[hybrid DFT (HSE06)] InGaZnO₄ [No. 10], complex of a native oxygen interstitial and magnesium on the zinc site, Ga and Zn ordered in rows, charge +1, spin 1/2, about Cs symmetry, nucleus: O with 2 Ga at 1.86 to 2.14 Å, 1 Mg at 1.97 Å and 1 Zn at 1.98 Å, 2.58 Å from the atom with the most spin, mean of 2 alike: isotropic ¹⁷O hyperfine coupling a = -5.66 MHz, axial ¹⁷O hyperfine coupling b (A∥ = a + 2b) = -5.17 MHz, quadrupole coupling eQVzz/h of ¹⁷O = -2.99 MHz, field-gradient asymmetry η = 0.77, net spin on the atom (in its Voronoi cell) = 0.027 electrons, net s spin on the atom (in its PAW sphere) = 0.001 electrons
[DFT (PBEsol)] Al3Y [P63/mmc], Y vacancy (remark: the same calculation in r2SCAN missed its lab check on diffusion in compounds; a lower path may exist): migration barrier (in the basal plane) = 3.42 eV, activation energy of diffusion, formation plus migration (in the basal plane, stoichiometric crystal at 300 °C) = 5.32 eV, migration barrier counted from the lowest metastable state on its path (in the basal plane) = 2.25 eV, migration barrier (along c) = 3.42 eV, activation energy of diffusion, formation plus migration (along c, stoichiometric crystal at 300 °C) = 5.32 eV, migration barrier counted from the lowest metastable state on its path (along c) = 2.25 eV
[DFT (PBEsol)] B2 NiAl, molybdenum on the aluminum site (remark: not checked against measurements): isotropic principal value of the elastic dipole (positive if it expands the crystal) = 4.6 eV
[binary-encounter-Bethe (BEB) theory on Hartree-Fock orbitals with an ωB97M-V threshold] gaseous IrFCl, name: chlorofluoroiridium (remark: not checked against measurements; Hartree-Fock's electronic state may differ from DFT's): peak total electron-impact ionization cross section = 8.40 Å², electron energy at the peak of the ionization cross section = 86 eV
[hybrid DFT (HSE06)] bixbyite In₂O₃ [No. 206], complex of an indium monovacancy and zinc on the indium site, charge -1, spin 1/2, on the In site with 6 O at a mean 2.18 Å and the In site with 6 O at a mean 2.19 Å, about C1 symmetry, nucleus: O with 1 Zn at 2.13 Å and 3 In at 2.17 to 2.20 Å, 2.88 Å from the atom with the most spin (remark: the sign means little, as η is near 1): quadrupole coupling eQVzz/h of ¹⁷O = 0.82 MHz, field-gradient asymmetry η = 0.91
[harmonic transition-state theory on optB88-vdW//rev-vdW-DF2] the reaction SiClCH3* → SiCH3* + Cl* on Si-terminated PtSi(011) (axes b < a < c) (remark: the same calculation in rev-vdW-DF2 missed its lab check on barriers): log10 of the forward rate constant in s⁻¹ (200 °C) = 8.6, log10 of the forward rate constant in s⁻¹ (300 °C) = 9.3, log10 of the forward rate constant in s⁻¹ (400 °C) = 9.8, log10 of the backward rate constant in s⁻¹ (300 °C, per site at unit coverages) = 5.8
[DFT (r2SCAN)] Cu [No. 225], N_i–N_i defect pair, 108-site cell, pair separation 2.74 Å, 2 common host neighbours, 6 Cu neighbours for each N (remark: not checked against measurements): binding energy (positive if they attract) = -0.251 eV
[DFT (r2SCAN)] extra Ru in BPSG doped at 3 B and 2 P per 14 Si, charge state 0, ground-state site in each structural model, averaged over models (remark: the glass is a bond-switching model): Bader charge of Ru = 0.52 e, net spin moment = 2 μB